Computed values

r2SCAN+rVV10 with spin-orbit coupling run on K11Bi5O12 (space group Cm, no. 8), element: Bi finished: field gradient Vzz at Bi = -237.37 10²¹ V/m², asymmetry η of the gradient at Bi = 0.00, quadrupole coupling of ²⁰⁹Bi = 2422.1 MHz, frequency of ²⁰⁹Bi's highest NQR line = 403.7 MHz